DFT results

We ran DFT (PBEsol) on AuCuIn₂O₄ (C2/m) (under uniaxial strain of -1.6% in the [100] direction) and found that its energy difference ΔE with respect to the unstrained lattice is 2.205 meV per atom and its applied uniaxial stress (σ > 0 for tension) is -2.845 GPa.

When TiWO₅ (Amm2) (-1.2% equibiaxial strain in (010)) is calculated with DFT (r2SCAN), the mean atomic volume is 12.7 Å3/atom.

When Ta₂Al₃C₄ (P6₃/mmc) is calculated with PET-OMAD-S (machine-learned potential), the isotropic shear modulus μ (Hill approximation) is 145.5 GPa, the Young's modulus E in the Hill approximation is 355.8 GPa, the elastic constant C11 is 410.4 GPa, the elastic constant C12 is 151.5 GPa, the elastic constant C13 is 113.9 GPa and the elastic constant C33 is 356.0 GPa.

When ordered Si₀.₅Sn₀.₅ (Pm3̄m) is calculated with DFT (r2SCAN), the density of electronic states g(E) within roughly 0.2 eV on either side of the Fermi level is 0.501 states/eV per atom, the average Fermi velocity is 15.31 10⁵ m/s and the relative total energy (R3̄m phase taken as zero) is 414.5 meV per atom.

We ran DFT (PBEsol) on Hf₂Nb₂TiC₅ (I4mm) (pressure: 2 GPa) and found that its lattice constant a is 3.170 Å, its lattice parameter c is 22.29 Å, its crystal density is 9.644 g cm⁻³, its average nearest-neighbor distance ⟨dNN⟩ is 2.193 Å, its shortest Nb–neighbor distance in the first coordination shell is 2.124 Å and its distance from niobium to the furthest atom in its first coordination sphere is 2.291 Å.

We ran DFT (PBEsol) on ordered ZnSe₀.₅S₀.₅ (P4̄m2) and found that its elastic constant C33 is 97.63 GPa, its elastic constant C44 is 42.69 GPa, its VRH Poisson's ratio is 0.310, its longitudinal wave speed cL in a polycrystal is 4.828 km/s, its vt (polycrystal) is 2.535 km/s and its Debye characteristic temperature from elastic data is 307.0 K.

When InAlO₃ (Imma) is calculated with r2SCAN+rVV10, the calculated bandgap energy is 2.47 eV.

When stishovite (SiO₂) (+3.6% [001]/[100] shear strain) is calculated with DFT (PBE), the energy difference ΔE with respect to the unstrained lattice is 7.459 meV per atom and the shear stress σs is 8.226 GPa.